Simulation summary

Within HSE06, La3YSc2O9 in P3m1 is found to have a volume of 14.1 Å³ per atom.
calcium aluminum germanide (CaAlGe) in P-6m2 was studied in r2SCAN, where its lowest optical phonon at the zone centre (negative if imaginary) equals 61.74 cm⁻¹.